DFT results

Compound	Symmetry	Theory	Result
Sc<sub>4</sub>NiRh<sub>2</sub>Pt	R-3m, No. 166	r²SCAN	volume 16.6 Å³ per atom
RbNaScF<sub>5</sub>	C2/c, No. 15	r²SCAN	mean Bader basin volume (Rb) 26.8 Å³; mean Bader basin volume (Na) 9.2 Å³; mean Bader basin volume (Sc) 8.1 Å³; mean Bader basin volume (F) 17.9 Å³
Ca2PtAl3	R-3m	r²SCAN	states at the Fermi level 0.43 per eV per atom
C<sub>18</sub>H<sub>26</sub>Lu<sub>2</sub>N<sub>2</sub>O<sub>20</sub>	P-1, No. 2	r2SCAN+rVV10	mean Bader basin volume (N) 15.0 Å³; mean Bader basin volume (H) 3.4 Å³; mean Bader basin volume (Lu) 11.4 Å³; mean Bader basin volume (C) 8.1 Å³; mean Bader basin volume (O) 16.8 Å³